Computed values

Formula & Space group & Case & Theory & Remark & Result & experiment \\
\hline
Mo4GaS8 & F-43m & (001) surface, 14.5 Å film & DFT-PBEsol & - & work function 5.03 eV & - \\
NaGaTe2 & I4/mcm & (101) surface, 13.0 Å film & DFT (r2SCAN) & - & electron affinity 4.10 eV & - \\
ordered Cd0.25Zn0.75O & P3m1 & - & DFT-PBE & - & lattice constant a 3.356 Å; lattice constant c 11.05 Å & - \\
Fe3Mn & R-3m & (11-20) surface plane, thickness t = 7.2 Å & DFT-PBEsol & doubtful & mean distance to the nearest neighbour 2.277 Å; distance between the film's outermost nuclei 5.747 Å; shortest distance between two atoms 2.255 Å & - \\
Lu2Co3Ru3B4 & Cmmm & - & MACE-MPA-0 (machine-learned potential) & - & volume 12.0 Å³ per atom & - \\
ordered Sn0.5Ge0.5O2 & Cmmm & (010) surface plane, thickness t = 13.1 Å & HSE06@PBE & - & ionization potential 8.80 eV & - \\
Co2SrP2 & I4/mmm & (101) surface plane, thickness t = 3.5 Å & PET-OMat-S (machine-learned potential) & - & surface energy 1.12 J/m² & - \\
NaLiTiCoO4 & Cm & - & DFT-PBEsol & doubtful: it includes the strain energy of another functional's geometry & formation energy -2.22 eV per atom & - \\
h-MgO & - & (10-10) surface plane, thickness t = 9.1 Å & DFT (LDA) & doubtful: it includes the strain energy of another functional's geometry & surface energy 1.34 J/m² & MgO (Fm-3m): mean surface energy 1.2 J/m² (approximate) \\
rhombohedral Sb & R-3m & (0001) surface plane, thickness t = 14.7 Å & DFT (LDA) & - & work function 4.43 eV & Sb (R-3m): work function 4.63 eV \\
alpha-CsCl & - & (110) surface plane, thickness t = 11.5 Å & PBE+D3(BJ) & - & computed smallest direct gap 4.461 eV & bulk CsCl (CsCl type, Pm-3m): band gap 8.3 eV (mostly low-temperature values) \\
Ni2Fe3 & Immm & - & MEAM (force field) & doubtful: it relaxed to a cell whose proportions differ from the given one's by over 8% & bulk modulus 173 GPa & Fe0.60Ni0.40 (alloy, Fm-3m): bulk modulus 129 GPa (paramagnetic-state modulus) \\